LaTh3Zn2 (space group #42) by r2SCAN+SOC -> calculated band gap 0.00 eV
NiAl (space group R-3m) by DFT-PBE -> density of states within about 0.4 eV of the Fermi level 0.440 states/eV per atom, Drude plasma energy (mean over directions) 7.161 eV, Drude plasma energy (in the basal plane) 7.167 eV, Drude plasma energy (along c) 7.149 eV, resistivity times mean free path, ρλ (mean over directions) 7.350 10⁻¹⁶ Ω m², resistivity times mean free path, ρλ (in the basal plane) 7.345 10⁻¹⁶ Ω m²
3R-WS2 (space group R3m), sheet, 2 layers by PBEsol+D3(BJ)-ATM+SOC -> hole mass (harmonic mean over directions) 0.756 m_e
AgCuAl3 (space group P3m1) by DFT-PBEsol (remark: without LO-TO splitting) -> highest zone-center phonon frequency 336 cm⁻¹
Hf4WC5 (space group #166), tantalum-for-hafnium substitution (site 1 of 2), 1 in 12 by DFT-PBE -> density of states within about 0.4 eV of the Fermi level 0.184 states/eV per atom
HfTaSe4 (space group P2/m) by SevenNet-l3i5 (machine-learned potential) (remark: doubtful: it includes the strain energy of another functional's geometry) -> formation energy -1.03 eV per atom
PtAs2 (space group #164) by r2SCAN+rVV10 -> density of states within about 0.4 eV of the Fermi level 0.403 states/eV per atom
ThCr2Si2-type BaPd2As2 (100), 6.7 Å film by DFT-PBE -> work function 3.37 eV